{"compound": "amorphous oxide with a metal composition of In:Ga:Zn = 4:1:1", "system": "In atom (bonded to 4 O; 3.28 Å from the defect) at an O vacancy with one H 3.6 Å away (charge -1; as H on metal; the missing O was bonded to 2 In, 1 Ga and 1 Zn; the metals nearest to the vacant site are Zn at 1.8 Å, In at 1.8 Å, Zn at 2.5 Å, In at 2.7 Å and In at 3.5 Å)", "method": "HSE06 on r2SCAN geometries", "remark": "such values missed their lab check, which had only other elements; a learned potential made the glass; it may ionize in a larger cell; metals trap two of the electrons, and in HSE06 such forms are almost never as stable as charge +1", "¹¹⁵In NMR quadrupolar coupling parameter C_Q [MHz]": -169}
{"compound": "NiAl", "space_group": "Pm-3m", "system": "P randomly substituted for Al, 2.8 per 100 lattice sites, or 6% of the Al sites", "method": "PBEsol", "RMS atomic displacement from lattice sites [Å]": 0.07, "peak principal strain w.r.t. the perfect crystal of equal volume, any cell, error up to 2 percentage points [%]": 0.3}
{"compound": "CoSi", "space_group": "P213", "system": "free-standing 0.62 nm thick (110) film, 12 atomic layers, both faces Si-terminated and cut 0.58 Å above the next Co/Si layer, with 3.7 F atoms/nm² adsorbed in an ordered layer on the top face", "method": "RPBE on rescaled r2SCAN geometries", "remark": "not checked against measurements", "energy of adsorption per fluorine atom from 1/2 F2, negative when bound, neglecting zero-point vibrations [eV]": -3.58}
{"compound": "alpha-quartz SiO2", "space_group": "P3221", "system": "C on Si's site next to interstitial Na, in its lowest form at each charge", "method": "HSE06", "remark": "not checked against measurements", "algebraically smallest eigenvalue of P_ij, the elastic dipole tensor, in the +1 charge state with E_F at the valence-band edge (positive if the crystal expands) [eV]": -10.1, "middle principal elastic dipole moment at charge +1, Fermi level at VBM (sign convention: positive expands the crystal) [eV]": -7.4, "most positive principal value of the elastic dipole tensor for charge state +1, Fermi level pinned at the VBM (positive for an expansive defect) [eV]": -0.5}